Calculated properties

Within HSEsol, a (110) slab of mercury lead bromide (HgPb2Br4) [C2/m, No. 12] (t_film = 12.7 Å) is found to have a calculated bandgap energy of 2.50 eV.